We ran HSE06 on r2SCAN geometries on an O atom (bonded to 2 In, 1 Ga and 1 Zn; 3.90 Å from the defect) at interstitial H (charge -1; as a hydroxyl; nearest metals Ga at 2.3 Å, Zn at 2.6 Å, Ga at 2.7 Å, Ga at 3.0 Å and In at 3.6 Å) in underdense amorphous InGaZnO₄ of density 5.24 g/cm³ (remark: such values missed their lab check; a learned potential made the glass; metals trap two of the electrons, and in HSE06 such forms are almost never as stable as charge +1) and found that its ¹⁷O quadrupole coupling C_Q (eQV_zz/h) is -3.42 MHz.